{"formula": "ScZrN2", "sg": "No. 166", "case": "(11-20) face, t_film = 11.2 Å", "xc": "r2SCAN", "mean distance to the nearest neighbour [Å]": 2.183, "distance between the film's outermost nuclei [Å]": 9.406, "shortest distance between two atoms [Å]": 2.122}
{"formula": "MgLaIr2Ge2", "sg": "P-3m1", "case": "(10-10) surface, 7.5 Å film", "xc": "PBEsol", "mean distance to the nearest neighbour [Å]": 2.553, "distance between the film's outermost nuclei [Å]": 6.513, "shortest distance between two atoms [Å]": 2.342}